Simulation summary

| Crystal | Symmetry | System | Theory | Remark | Result |
|---|---|---|---|---|---|
| hydroxylated monoclinic ZrO2(-111), with 4.5 bridging OH per nm² | - | reaction O-H* + HfCp(OMe)3 → O-Hf(OMe)3* + CpH (HfCp(OMe)3 = (cyclopentadienyl)trimethoxohafnium), 1.33 nm² cell, gas at 10 Pa | transition-state theory on HSE06-D3(BJ)//r2SCAN+rVV10 | not checked against measurements | E_a,des of the gaseous product at 250 °C (Arrhenius) 0.70 eV; log10 k_des (k_des in s⁻¹) for the gaseous product at 250 °C 9.2 |
| surface reaction SiH₂N(CH₃)₂_ads → N(CH₃)₂_ads + SiH₂_ads on Mo₃Si(110), Si termination | - | - | r2SCAN+rVV10//rev-vdW-DF2 | not checked against measurements | energy change of the surface reaction, each species adsorbed on its own 0.33 eV |
| missing oxygen atom in amorphous In-Ga-Zn oxide with In, Ga and Zn in the atomic ratio 4:1:1 | - | 174-atom sample no. 6 | DD-PBE0 | a learned potential made the glass; not checked against measurements | percolation barrier for migration, referenced to the deepest site, charge +2 1.13 eV |
| Ir_5 cluster on α-cristobalite SiO₂(101) with 4.9 Si-CH₃ groups per nm² | - | lowest form found, unreacted with the surface | r2SCAN+rVV10 | this method missed its lab check; rests on an intact structure that is metastable against reacting with the surface | −E_form per atom of the adsorbed cluster, relative to isolated adatoms (positive = stable) 3.27 eV; energy required to detach a single atom from the cluster onto the bare surface as an isolated adatom 3.70 eV; formation energy per atom with respect to bulk metal 3.67 eV; per-atom atomization energy of the supported cluster, to free atoms and the bare surface 3.91 eV; energy to split into supported clusters of 3 and 2 atoms 4.21 eV |
| post-reactive complex for ZnCl₂ + Al(C₂H₅)₃ → Zn(C₂H₅)Cl + Al(C₂H₅)₂Cl (ligand exchange, gas phase) | - | singlet | PW6B95-D3(BJ)//ωB97X-D3(BJ) | not checked against measurements | H − H(separated reactants) at 298 K -166.1 kJ/mol |
| hydrogen-passivated Si₀.₅Ge₀.₅(100)-2×1 surface with a single H bonded to every dimer atom | - | etch step (*Ge)(*GeH)(*Si)SiH + HCl(g) → (*GeH)(*Si)SiHCl + *GeH (HCl breaking the Si-Ge back bond), at the Si that starts bonded to H at 1.49, Si at 2.36, Ge at 2.40 and Ge at 2.45 Å, whose 2.40 Å bond breaks, 1.22 nm² cell | r2SCAN+rVV10 | one random arrangement of the alloy | outward dipole moment of the cell at the TS relative to the unreacted surface -0.23 e Å; Hirshfeld partial charge on the reacting germanium in the transition state 0.07 e; Hirshfeld partial charge on the reacting silicon in the transition state 0.14 e; Hirshfeld partial charge on the reacting chlorine in the transition state -0.23 e; Hirshfeld partial charge on the reacting hydrogen in the transition state -0.04 e; outward supercell dipole with surface-bound products minus that of the starting surface -0.15 e Å |
| cubic titanium mononitride | Fm3̄m | self-supporting film (orientation (100), thickness 0.64 nm), 3 atomic layers, with 5.6 H atoms/nm² adsorbed in an ordered layer on the top face | RPBE on rescaled r2SCAN geometries | this method missed its lab check on elements' work functions | mean work function φ (upper and lower surfaces) 3.99 eV |
| orthorhombic disilicon dinitride oxide | Cmc2₁ | Zn incorporated on the Si sublattice (Zn_Si), net spin 1 μB at charge -1 and 0 μB at charge -2 | DD-r2SCAN | such barriers missed their lab check, and real ones can be far lower | Marcus activation energy for hole capture by the defect in charge state -2 0.70 eV |
| suspended 5-cation-layer-thick membrane cut parallel to the (011) plane of polar orthorhombic HfO₂ (Pmn2_1) | - | indexed on a 3.4 × 5.1 × 3.8 Å cell, with 2 H2O taken up on each face per 43 Å² cell, faces named by its polarization as cut | r2SCAN+rVV10 | not checked against measurements; the film left that phase as it relaxed, and what it became depends on the search | mean nearest-neighbor cation–anion distance in cation layer 1 from the polarization's positive face 2.127 Å; mean nearest-neighbor cation–anion distance in cation layer 2 from the polarization's positive face 2.121 Å; mean nearest-neighbor cation–anion distance in cation layer 3 from the polarization's positive face 2.120 Å; mean nearest-neighbor cation–anion distance in cation layer 4 from the polarization's positive face 2.122 Å; mean nearest-neighbor cation–anion distance in cation layer 5 from the polarization's positive face 2.125 Å |
| process CHFBr₂(g) + e⁻ → CFBr₂(g) + H⁺(g) + 2e⁻ | - | - | PBE0-D3(BJ)//ωB97X-D3(BJ) | - | 0 K thermochemical limit for the reaction 17.56 eV |
| Si dangling bond with two N and one O back bonds near the Si(001)/Si₄O₅N₂ interface | - | 4.1 Å into the amorphous Si4O5N2 from interface 1 | HISS | one site in one model; the same calculation in HSE06 missed its lab check | thermodynamic charge-state transition energy (+1/0) from the top of the silicon valence band 0.05 eV |
| polar Pca2_1 Hf₀.₅Zr₀.₅O₂(001) slab between the Ti faces of two TiN(111) electrodes shorted together | - | 8 cation planes thick, ordered alloy, rock-salt TiN strained to fit the film, abrupt single-domain model, polarization counted from cubic fluorite, with 1/6 O removed for each outermost cation at its top interface, polarized away from the top interface | PBEsol on r2SCAN+rVV10 geometries | the same calculation in HSE06 missed its lab check; the film became distorted at an interface | n-type Schottky barrier with polarisation pointing away from the interface 0.67 eV; n-type Schottky barrier with polarisation pointing towards the interface 0.43 eV; Φ_p (P pointing away from the interface) 3.34 eV; hole injection barrier at the electrode to which the polarization points 3.57 eV |
| gas-phase reaction Ir(CH2CHCHCH2)Cp → Ir(CH2CHCHCH2) + Cp | - | - | a collision-limit estimate on CCSD(T)//PBE0-D3(BJ) with Lindemann falloff | not checked against measurements | common logarithm of an upper bound to k in s⁻¹ at 300 °C, N₂ bath gas at 100 Pa -27.2 |
| vacancy-compensated Mg-doped Pca2₁ ZrO₂, Mg on 3.12% of cation sites and vacancies on 1.56% of O sites | - | clamped to the polar phase's (111) plane at -2% biaxial strain, in its own lowest orientation, one quasi-random Zr31MgO63 cell | r2SCAN+rVV10 | - | CN_eff(Mg) 5.5; d_mean(Mg), bond length 2.085 Å; CN_eff(Zr) 6.7; d_mean(Zr), bond length 2.130 Å; CN_eff(O) 3.4; d_mean(O), bond length 2.128 Å |
| amorphous Al₂O₃ with 7.2 OH/nm² | - | reaction tBuCOOH → O2CtBu* + H* (by O-H scission; tBuCOOH = pivalic acid), 1.11 nm² cell | rev-vdW-DF2//r2SCAN+rVV10 | r2SCAN+rVV10 missed its lab check on barriers; includes a surface proton's move; one patch of a glass that a learned potential made; the slab has a lower form | activation barrier from the adsorbed state 0.32 eV |
| (Ca, Nb) co-doped monoclinic Hf₀.₅Zr₀.₅O₂ (P21/c) with 6.25% Ca and 12.5% Nb on the cation sites | - | stress-free, one quasi-random Hf13Zr13Nb4Ca2O64 cell | HSE06 hybrid DFT | not checked against measurements | minimum pseudocubic lattice parameter 5.135 Å; intermediate pseudo-cubic cell parameter 5.187 Å; longest edge of the pseudocubic cell 5.306 Å |
| the first transition state in the aqueous cleavage of the Si-O bond of Si(OSi(OH)3)2F-OSi(OH)3 (a cluster model of SiO2) by acid hydrolysis with H3O⁺ | - | 3 further explicit waters, etchant at 1 mol/L, associative path; at this point: Si-O forms | B3LYP-D4/C-PCM | - | d(Si–O) for the bond to the leaving group 1.668 Å; imaginary frequency (absolute value) 124 cm-1; internuclear distance of the nascent Si–O bond 2.261 Å; angle θ between the incipient bond and the bond to the leaving group (LG) 176 deg |
| amorphous InGaZnO₄ with a low mass density of 4.75 g cm⁻³ | - | O atom (bonded to 3 In and 1 Zn; 3.38 Å from the defect) at an O vacancy holding one H (charge +1; as H on metal; the missing O was bonded to 1 In, 1 Ga and 1 Zn; nearest metals Zn at 1.8 Å, Ga at 2.2 Å, In at 2.2 Å, Ga at 3.2 Å and Zn at 3.7 Å) | r2SCAN meta-GGA | not checked against measurements; a learned potential made the glass; without the cell's charged background, about 0.2 eV higher per unit of positive charge; with the core hole its sign may differ | initial-state contribution to the O 1s binding energy shift from the average over O atoms in the defect-free film 0.14 eV; defect-induced initial-state shift in the O 1s binding energy of the same atom 0.15 eV |
| gaseous ScF3 | - | name: scandium trifluoride | ωB97M-V//ωB97X-D3(BJ) | not checked against measurements | ionisation energy (vertical) 14.17 eV; vertical electron affinity (VEA) 0.72 eV; AEA 0.93 eV; vertical photodetachment energy of the anion 1.20 eV |
| amorphous In-Ga-Zn-O (In:Ga:Zn = 1:3:2) | - | metal with the most spin at an O vacancy holding one H (charge 0; with one electron trapped on metals) | r2SCAN meta-GGA | not checked against measurements; a learned potential made the glass; this method's Ga and In couplings were 30 to 70% too small in two measured radicals; the isotropic part lacks core polarization; such forms are almost never the stable ones; some sites may ionize in a larger cell | isotropic ⁶⁹Ga hyperfine coupling (mean over 14 sites where that is Ga) 2045 MHz; isotropic ⁶⁹Ga hyperfine coupling (lowest of 14 sites where that is Ga) 1061 MHz; isotropic ⁶⁹Ga hyperfine coupling (highest of 14 sites where that is Ga) 3599 MHz; scatter (1σ) of the isotropic ⁶⁹Ga hyperfine coupling (over 14 sites where that is Ga) 704 MHz |
| P42/nmc tetragonal HfO₂, Co on 9.38% of cation sites, compensating O vacancies on 4.69% of O sites | - | stress-free, one quasi-random Hf29Co3O61 cell | r2SCAN+rVV10 | not checked against measurements; the tetragonal cell is distorted, and is tetragonal only on average | Hill bulk modulus, B_H 216 GPa; VRH shear modulus 89 GPa |
| an O vacancy near the interface of GeO2 on Ge(001) | - | 1.5 Å into the amorphous GeO2 from interface 1, at a site bonded to 2 Ge | r2SCAN meta-GGA | one site in one model; shallow levels aren't counted | Fermi-level-independent charge state within the band gap of Ge 0.00 e |
| aqueous reaction between the HF₂⁻ anion and SiH₃-Br that breaks the Si–Br bond | - | 3 further explicit waters, etchant at 1 mol/L, associative path | r2SCAN-D4/SMD//B3LYP-D4 | this method missed its lab check; no saddle was found, so a constrained structure stands in for it; in ωB97M-V/SMD it lies below a neighboring minimum, so is no barrier from that side | G(TS1) − G(separated reactants) for Si–F formation at 25 °C 24.0 kJ/mol |
| Si(100)-(2×1) with two Cl atoms per dimer, one at each end | - | F atom (in F4Hf; bonded to Hf; one of 3 alike) of reacted HfF4 (turned into ClF4Hf (with Cl from the slab, on Si)), coverage 0.85 per nm² | r2SCAN ΔSCF on r2SCAN+rVV10 geometries | not checked against measurements; other products may be lower | F 1s XPS chemical shift referenced to the F atom bonded to Hf in the free HfF₄ molecule -2.33 eV; F 1s initial-state shift vs. Hf-bound F in HfF₄(g) -0.59 eV; final-state contribution to the F 1s core-level shift relative to F bonded to Hf in gas-phase HfF₄ -1.74 eV |